* S substitution for Si at the Si-terminated NiSi$_2$(111) ∥ O-terminated α-quartz SiO$_2$(0001) CSL interface, area per solute 0.88 nm², supercell with 7:4 surface cells, rotation angle 19.1°, in-plane strains in SiO$_2$ of 2.4% and 2.4%: r2SCAN (remark: not checked against measurements; an idealized interface, with no sites tried inside the SiO2; the partner has distorted; the solute relaxes over 1 Å off that site) min E$_{seg}$ vs. substitutional solute in bulk NiSi$_2$ (E$_{seg}$ < 0: segregation favored) -1.88 eV
* bare (111) facet of bixbyite-structured In$_2$O$_3$, ligand transfer O* + NbF5 → O-NbF4* + F*, which hands F to a top In atom (originally bonded to 5 O), in-plane supercell area: 1.78 nm2: r2SCAN+rVV10 (remark: not checked against measurements; a higher saddle may lie on the way; includes a rearrangement of the surface) reverse activation energy 0.59 eV
* a-SiO$_2$ with 4.1 surface OH sites per nm², band of the O-H stretch of hydrogen-bonded OH bonded to Si (the 2nd highest in wavenumber of 3 such; one mode per cell) at the reacting site before the step O-H* + (O)2Hf(NEtMe)2* → (O)3Hf(NEtMe)* + HNEtMe (earlier: Hf(NEtMe)4 binds at O-H and loses NEtMe as HNEtMe, then the grafted group loses NEtMe as HNEtMe to another O-H), slab model with a cell area of 1.5 nm²: rev-vdW-DF2 (remark: one small patch, and a learned potential made the glass) average length of the bonds undergoing the stretching vibration 0.985 Å
* one more N atom on Al$_3$Sc(111) with Al/Sc termination and 12.1 N per nm² already adsorbed, periodic surface cell of 1.16 square nanometres: rev-vdW-DF2 (remark: the surface itself rearranges; the layer rearranges into a lower form than its reference; the layer has a lower arrangement that the search missed; may include a further rebuilding of the surface) net Bader charge of the adsorbate -2.15 e, work-function difference between the surface with and without the adsorbate 0.05 eV, highest-frequency harmonic mode of the adsorbate 714 cm⁻¹